Computed values

Calculations on a single W adatom on Cu(100) with Mn in a quarter of its top layer with r2SCAN+rVV10 (remark: this method missed its lab check on metal adatoms; the adatom is metastable, as it's lower once it enters or rearranges the surface; functionals disagree on its spin; the added element's arrangement is assumed) yield an E_b of the adatom relative to the free atom (negative = bound) of -4.081 eV. With RPBE, we obtain for a single Ru adatom on Ru(0001) with 25% of the surface-layer atoms replaced by Ge (remark: the same calculation in r2SCAN+rVV10 missed its lab check on metal adatoms; the added element's arrangement is assumed) an E_b of the adatom relative to the free atom (negative = bound) of -4.425 eV. Calculations on a single Ru adatom on the W(110) surface alloy with 25 at.% Al in the outermost layer with GGA-PBEsol (remark: the same calculation in r2SCAN+rVV10 missed its lab check on metal adatoms; the added element's arrangement is assumed) yield an E_b of the adatom relative to the free atom (negative = bound) of -7.289 eV. With GGA-PBEsol, we obtain for an isolated Cu adatom on 2 ML of pseudomorphic Pd on Mo(110) (remark: the same calculation in r2SCAN+rVV10 missed its lab check on metal adatoms; the adatom is partly embedded, or the surface buckles under it; probably depends on the cell's size; the added element's arrangement is assumed) an E_b of the adatom relative to the free atom (negative = bound) of -3.592 eV.